Q: What does hybrid DFT (HSE06) give for a neutral Ga interstitial in Ca2ZnGa6 (space group C2/m) (36-atom cell)?
A: The density of states within about 0.4 eV of the Fermi level is 0.257 states/eV per atom.

Q: What does DFT-PBEsol give for Ge6 V1 Zr2 (space group C222, No. 21)?
A: The density of states within about 0.4 eV of the Fermi level is 0.414 states/eV per atom.